hexagonal K6CdTe4 [No. 186] by r²SCAN+rVV10 → average electron effective mass 0.32 m_0